DFT results

Within vdW-DF-cx, the (11-20) AlBN2 surface (space group P3m1, trigonal) (d_slab = 4.3 Å) is found to have an electron affinity of 3.4 eV.
Ni3ZnPt2 (space group C2/m, monoclinic) was studied in PET-OMat-S (machine-learned potential), where its formation energy equals -0.2 eV per atom.
Within DFT-HSE06, the (100) SnSi2 surface (space group C2/m, monoclinic) (film thickness: 6.2 Å, termination: H) is found to have a computed smallest direct gap of 1.797 eV.
LiCoPO4 (space group I-4) was studied in DFT-PBEsol, where its formation energy equals -1.9 eV per atom.